With transition-state theory on rev-vdW-DF2//r²SCAN+rVV10, we obtain for the ligand transfer F* + NbCl5 → Cl* + NbFCl4, which hands Cl to a top Si atom (originally bonded to 3 O and 1 F) on F-covered amorphous SiO2 (4.1 F atoms/nm²) (surface area of 1.45 nm² per cell) (remark: r2SCAN+rVV10 missed its lab check on barriers; one patch of a glass that a learned potential made; the surface is metastable, as it has a lower form) a common logarithm of the reaction frequency per free site in s⁻¹ at 150 °C, gas supplied at 1 Torr of -9.2, a common logarithm of the reaction frequency per free site in s⁻¹ at 250 °C, gas supplied at 1 Torr of -7.5, a common logarithm of the reaction frequency per free site in s⁻¹ at 350 °C, gas supplied at 1 Torr of -6.3, a log10 of the rate constant (s⁻¹) from the adsorbed state at 150 °C of -2.7, a log10 of the rate constant (s⁻¹) from the adsorbed state at 250 °C of 0.1 and a log10 of the rate constant (s⁻¹) from the adsorbed state at 350 °C of 2.0.